DFT results

We ran PET-OMat-S (machine-learned potential) on Mo2Ge3 in C2/m (remark: without LO-TO splitting) and found that its highest zone-center phonon frequency is 247 cm⁻¹.
When Zn3SeTe2 in C222 is calculated with DFT (PBEsol) (remark: without LO-TO splitting), the highest zone-center phonon frequency is 211 cm⁻¹.
When ordered Sc0.5In0.5N in R-3m (on the lattice of YScN2) is calculated with DFT (PBEsol) (remark: without LO-TO splitting), the highest zone-center phonon frequency is 528 cm⁻¹.
We ran DFT (PBEsol) on Zn3Mg3Se4Te2 in P3m1 (remark: without LO-TO splitting) and found that its highest zone-center phonon frequency is 330 cm⁻¹.